First-principles data

We ran r2SCAN+rVV10 with HSE06 band edges on SrAg5 (0001) [P6/mmm]/boron subphosphide (0001) [R-3m] (remark: this method failed a lab check: a barrier's change between two metals on one substrate) and found that its n-type SBH is 1.53 eV and its p-type SBH is 1.67 eV. When zinc (0001) in contact with boron oxide (01−11) is calculated with r2SCAN+rVV10 with HSE06 band edges, the n-type SBH is 2.87 eV.